Simulation summary

compound  symmetry  method  inverse range of the dielectric screening [Å⁻¹]
Bi1 O3 Sr1  P2_1/c  a fit to the RPA's screening (on r2SCAN's bands)  1.28